First-principles data

| Compound | Symmetry | System | Method | m_e* [m_0] |
|---|---|---|---|---|
| MgZn4STe4 | I-4m2 | +4.5% strain along the [110] axis, no transverse cell relaxation | DFT-PBEsol | 0.10 |